DFT results

model 2 of an amorphous SiO2 film on amorphous InGaZnO4, O atom (bonded to 1 H at 1.00 Å, 1 Zn at 1.87 Å and 1 In at 2.03 Å; bonded to the added H; 5.1 Å into the amorphous InGaZnO4 from the interface) at W on Ga's site with added H (charge +4; 5.9 Å into the amorphous InGaZnO4 from the interface) in a stack | PBEsol ΔSCF on HSE06 geometries (remark: atoms' shifts narrowly missed their lab check; one small model of the interface; includes a wider rearrangement of the stack) | ΔBE (O 1s, same atom, with defect minus without): 1.84 eV | initial-state contribution to the O 1s core-level shift relative to the same atom without the defect: 1.14 eV | final-state component of the O 1s CLS vs. the same atom in the defect-free cell: 0.70 eV
(101) surface of α-cristobalite SiO2 with a single-silanol density of 4.9 nm⁻², O atom (in C10H12HfLaO3; bonded to Hf and La; accepting an H bond from O) of the adsorbed product of the step Hf-O-H* + LaCp3 → Hf-O-La(C5H5)2* + CpH (earlier: HfCl4 binds at O-H and loses Cl as HCl, then H2O replaces the grafted group's Cl with OH, releasing HCl (three times)), coverage 0.61 per nm² | r²SCAN ΔSCF on r²SCAN+rVV10 geometries (remark: not checked against measurements; the product may have lower forms) | O 1s binding energy shift relative to O bonded to 2 H in gas-phase H2O: -4.39 eV | initial-state contribution to the oxygen 1s chemical shift from oxygen with 2 bonded hydrogen neighbours in H2O vapour: -0.55 eV | final-state contribution to the O 1s core-level shift relative to O bonded to 2 H in gas-phase H2O: -3.84 eV